{"compound": "[Ag(NO₃)₂(H₂O)₂]⁻(aq)", "system": "roughly seesaw, singlet, ligand bound by 2 O; ligand, in any protonation state: nitrate", "method": "B3LYP-D4/C-PCM with no outer waters", "shortest Ag–O(ligand) bond length [Å]": 2.580, "longest bond length from Ag to the ligand's O [Å]": 2.586, "silver–water bond length [Å]": 2.288}